DFT results

MgCd6ZnSe8 in P-42m, no. 111, Te on the Se site (next to 3 Cd and 1 Mg), 1/16 substitution
functional: SG4
ΔE_sub: 0.59 eV